- tetragonal MoSi₂ (space group I4/mmm), free-standing (001) nanofilm (thickness 1.95 nm), 15-atomic-layer slab, both surfaces Si-terminated, unrelaxed spacing of 1.29 Å to the subsurface Mo layer, T = 300 K, transport along [110]: PBEsol + non-self-consistent spin-orbit coupling on rescaled r2SCAN geometries (remark: not checked against measurements) ballistic Landauer conductance per width 5.50 G₀/nm, area-normalized ballistic conductance 0.219 ×10¹⁵ S/m², bulk-normalized ballistic conductance per area 1.81, conductivity relative to bulk at the same constant relaxation time 1.55
- hexagonal MoP (space group P6̄m2), free-standing (0001) nanofilm (thickness 3.98 nm), 25-atomic-layer slab, Mo termination on both surfaces, 300 K, current ∥ [11̄00]: PBEsol + non-self-consistent spin-orbit coupling on rescaled r2SCAN geometries (remark: not checked against measurements) ballistic Landauer conductance per width 30.8 G₀/nm, area-normalized ballistic conductance 0.604 ×10¹⁵ S/m², bulk-normalized ballistic conductance per area 0.975, conductivity relative to bulk at the same constant relaxation time 0.729
- NiAl (space group Pm-3m), free-standing 1.82 nm thick (110) film, 9 atomic layers, with 8.6 O atoms/nm² adsorbed in an ordered layer on the top face, 300 K, current along [001]: PBEsol on rescaled r2SCAN geometries (remark: not checked against measurements) ballistic Landauer conductance per unit width at μ − E_F = -0.2 eV 18.6 G₀/nm, ballistic Landauer conductance per unit width at μ − E_F = -0.1 eV 20.0 G₀/nm, ballistic Landauer conductance per unit width at μ − E_F = +0.1 eV 19.1 G₀/nm, ballistic Landauer conductance per unit width at μ − E_F = +0.2 eV 18.7 G₀/nm
- Ta (space group Im-3m), free-standing 1.17 nm thick (110) film, 5 atomic layers, with 6.5 N atoms/nm² adsorbed in an ordered layer on the top face, 300 K, current along [1-1-1]: PBEsol + non-self-consistent spin-orbit coupling on rescaled r2SCAN geometries (remark: not checked against measurements) ballistic Landauer conductance per width 15.2 G₀/nm, area-normalized ballistic conductance 1.02 ×10¹⁵ S/m², bulk-normalized ballistic conductance per area 0.560, conductivity relative to bulk at the same constant relaxation time 0.321, fraction of the adsorbate-free film's ballistic conductance along the same lattice direction 0.765
- Os (space group P63/mmc), free-standing 1.78 nm thick (11-20) film, 13 atomic layers, 300 K, current along [1-100]: PBEsol on rescaled r2SCAN geometries (remark: not checked against measurements; the relaxation wasn't fully converged; functionals differ widely on its moments) ballistic Landauer conductance per unit width at μ − E_F = -0.2 eV 13.4 G₀/nm, ballistic Landauer conductance per unit width at μ − E_F = -0.1 eV 14.9 G₀/nm, ballistic Landauer conductance per unit width at μ − E_F = +0.1 eV 16.0 G₀/nm, ballistic Landauer conductance per unit width at μ − E_F = +0.2 eV 16.3 G₀/nm
- Ir (space group Fm-3m), free-standing 0.41 nm thick (110) film, 3 atomic layers, 300 K, current along [001]: r²SCAN (remark: not checked against measurements) ballistic Landauer conductance per width 7.26 G₀/nm, area-normalized ballistic conductance 1.38 ×10¹⁵ S/m², bulk-normalized ballistic conductance per area 0.681, conductivity relative to bulk at the same constant relaxation time 0.369
- NiSi (space group Pnma), free-standing 3.06 nm thick (001) film, 44 atomic layers, both faces Si-terminated and cut 0.59 Å above the next Ni layer, 300 K, current along [010]: RPBE on rescaled r2SCAN geometries (remark: not checked against measurements; a slightly lower magnetic state may exist) ballistic Landauer conductance per width 20.5 G₀/nm, area-normalized ballistic conductance 0.511 ×10¹⁵ S/m², bulk-normalized ballistic conductance per area 0.907, conductivity relative to bulk at the same constant relaxation time 0.770
- cubic Al (space group Fm3̄m), free-standing (111) nanofilm (thickness 0.46 nm), d = 2 ML, current parallel to [101̄], T = 300 K: PBEsol on rescaled r2SCAN geometries (remark: not checked against measurements) ballistic Landauer conductance per unit width at μ − E_F = -0.2 eV 10.1 G₀/nm, ballistic Landauer conductance per unit width at μ − E_F = -0.1 eV 10.2 G₀/nm, ballistic Landauer conductance per unit width at μ − E_F = +0.1 eV 10.0 G₀/nm, ballistic Landauer conductance per unit width at μ − E_F = +0.2 eV 9.50 G₀/nm
- Al3Ti (space group I4/mmm), free-standing 1.07 nm thick (001) film, D022 structure, 5 atomic layers, both faces Al-terminated, 300 K, current along [010]: r²SCAN (remark: not checked against measurements) ballistic Landauer conductance per width 5.50 G₀/nm, area-normalized ballistic conductance 0.399 ×10¹⁵ S/m², bulk-normalized ballistic conductance per area 0.723, conductivity relative to bulk at the same constant relaxation time 0.522
- cubic TiN (space group Fm3̄m), free-standing (100) nanofilm (thickness 1.91 nm), d = 9 ML, current parallel to [011], T = 300 K: RPBE on rescaled r2SCAN geometries (remark: not checked against measurements) ballistic Landauer conductance per unit width at μ − E_F = -0.2 eV 26.4 G₀/nm, ballistic Landauer conductance per unit width at μ − E_F = -0.1 eV 28.3 G₀/nm, ballistic Landauer conductance per unit width at μ − E_F = +0.1 eV 30.0 G₀/nm, ballistic Landauer conductance per unit width at μ − E_F = +0.2 eV 31.7 G₀/nm
- tetragonal NbAs (space group I4₁md), free-standing (001) nanofilm (thickness 1.18 nm), asymmetric slab of 8 atomic layers, ordered H adlayer (8.3 atoms/nm²) on the Nb-terminated top surface, 300 K, transport along the lower-conductivity in-plane <100> direction: PBEsol + non-self-consistent spin-orbit coupling on rescaled r2SCAN geometries (remark: not checked against measurements; functionals differ widely on its moments) ballistic Landauer conductance per width 4.87 G₀/nm, area-normalized ballistic conductance 0.323 ×10¹⁵ S/m², bulk-normalized ballistic conductance per area 6.96, conductivity relative to bulk at the same constant relaxation time 4.13
- orthorhombic RhSi (space group Pnma), free-standing (010) nanofilm (thickness 0.31 nm), d = 2 ML, current parallel to [001], T = 300 K: PBEsol + non-self-consistent spin-orbit coupling on rescaled r2SCAN geometries (remark: not checked against measurements; very sensitive to the Fermi level) ballistic Landauer conductance per width 2.12 G₀/nm, area-normalized ballistic conductance 0.534 ×10¹⁵ S/m², bulk-normalized ballistic conductance per area 2.27, conductivity relative to bulk at the same constant relaxation time 2.28